formula	symmetry	measured	functional	remark	bulk elastic modulus [GPa]
Cd₂HgSeTe₂	P3m1	-	GGA-PBEsol	-	44
SrCa3O4	R-3m	-	rigid-ion Morse (force field)	-	107
Cd4ZnSe5	Cm	-	Stillinger-Weber (force field)	-	56
zincblende SiGe	F4̄3m	-	WC	-	82
Fe-Pt-Pd-Ni compound FePtPdNi	Pmmm	-	EAM (force field)	-	194
In4AsPSb2	Pm	-	GGA-PBE	-	44
Ti6NbMoCo16	I-42m	-	SevenNet-l3i5 (machine-learned potential)	-	197
europium gallium aluminum arsenide (EuGaAl₂As)	P3m1	-	MACE-MPA-0 (machine-learned potential)	-	48
CaSn3S4	Pm-3m	-	r²SCAN	-	59
Cd2AsPSe6	R3	-	PET-OMAD-S+D3(BJ) (machine-learned potential)	-	37
W₂MoS₅Se	Cm	-	MACE-MPA-0+D3(BJ) (machine-learned potential)	-	70
cadmium indium aluminum oxide (CdInAlO₄)	Imma	-	MACE-MPA-0 (machine-learned potential)	-	142
Na₂LiN₃C₃O₃	Cm	-	MACE-MPA-0 (machine-learned potential)	doubtful: the cell is unstable against strain in DFT	26
SrEuSi₃Ge	Imm2	-	PET-OMat-S (machine-learned potential)	-	53
InGa2As3	I-4m2	-	GFN1-xTB (tight binding)	-	61
Mn-Fe-Ni compound MnFeNi	P3m1	-	GGA-PBEsol	-	282
Ni-Al compound Ni₃Al₄	C2/m	-	MACE-MPA-0 (machine-learned potential)	-	151
Ta-Nb compound Ta₃Nb	Fm3̄m	-	GGA-PBE	-	191
rock-salt TiN	Fm-3m	bulk modulus = 292 GPa	SevenNet-l3i5 (machine-learned potential)	-	290
1T-hafnium diselenide	P3̄m1	-	PBE+D3(BJ)	-	36
MgZnSi₂O₆	R3	-	rigid-ion Morse (force field)	-	216
SnGeSeTe	Pmn2₁	-	rev-vdW-DF2	-	28
MoSiO₄	Cmmm	-	GGA-PBE	-	270
lutetium yttrium oxide (Lu₃YO₆)	Pm	-	SevenNet-l3i5+D3(BJ) (machine-learned potential)	-	151